First-principles data

Crystal  System  Functional  Remark  Result
amorphous SiCN:H dielectric whose H atomic fraction is 21% (represented by Si46N32C26H28)  reaction Si-N + HCl → Si-Cl + H-N of one molecule with one Si-N bond, at one 1.79 Å bond picked for a low product, with the attacked Si bonded to 1 H and 3 N, and the leaving N to 3 Si at angles of 89° and 120° to the bond, with the molecule beside it, before it reacts  r2SCAN+rVV10  the glass is a bond-switching model  Si(attacked)–N(leaving) distance 1.79 angstrom; distance from the molecule-derived Cl to the attacked Si site 3.86 angstrom; d(Cl_molecule–H_transferred) 1.36 angstrom; distance between the leaving-group nitrogen and the transferring hydrogen 4.36 angstrom
Ga2O3 (amorphous)  O atom (bonded to 3 Ga; 2.55 Å from the defect) at an O vacancy (charge 0; the missing O was bonded to 4 Ga; nearest metals Ga at 2.0 Å, Ga at 2.1 Å, Ga at 2.3 Å, Ga at 2.3 Å and Ga at 3.1 Å)  r2SCAN  not checked against measurements; a learned potential made the glass; with the core hole its sign may differ  O 1s binding energy shift without final-state effects, relative to the O average in the defect-free film 0.45 eV; initial-state ΔBE(O 1s) vs. the same atom without the defect 0.30 eV